DFT results

crystal & symmetry & functional & bulk modulus [GPa] \\
\hline
orthorhombic AlIn$_{4}$P$_{3}$Sb$_{2}$ & Imm2 & MACE-MPA-0 (machine-learned potential) & 57 \\
monoclinic RuFeCa$_{2}$Ba$_{4}$Se$_{12}$ & C2/m & PET-OMat-S (machine-learned potential) & 43 \\
orthorhombic Hg$_{2}$ZnCo$_{3}$Zr$_{3}$ & Amm2 & MACE-MPA-0 (machine-learned potential) & 128 \\
orthorhombic Cu$_{2}$Pb$_{3}$SrO$_{4}$F$_{4}$ & Amm2 & SevenNet-l3i5 (machine-learned potential) & 68 \\
tetragonal ZnYSbO & P4/nmm & MACE-MPA-0 (machine-learned potential) & 77 \\
Rb2GeClBr3 & Immm & GGA-PBEsol & 20 \\
monoclinic SnRhTe & P2$_{1}$/c & PET-OMAD-S+D3(BJ) (machine-learned potential) & 111 \\
rhombohedral Al$_{2}$CuAg$_{2}$ & R3m & EAM (force field) & 105 \\